vdW-DF gives a W-for-Nb substitution (W_Nb) (site 2 of 2) in Nb₂TiPtS₈ [P3m1, no. 156] (1/8 substitution) a density of states within about 0.4 eV of the Fermi energy of 0.374 states/eV per atom. DFT-HSE06 gives an Y-for-La substitution (Y_La) in ZnPdLa [P31m, no. 157] (1/9 substitution) a density of states within about 0.4 eV of the Fermi energy of 0.568 states/eV per atom.